{"formula": "silicon", "sg": "P-1", "case": "Sn_Si defect (site 2 of 4), 1 in 32", "xc": "DFT-PBE", "length of lattice vector a [angstrom]": 3.892, "unit cell dimension b [angstrom]": 6.404, "unit-cell parameter c [angstrom]": 7.286, "mean distance between the dopant and its 4 nearest neighbours [angstrom]": 2.595, "ΔV_atom/V_atom [%]": 1.944}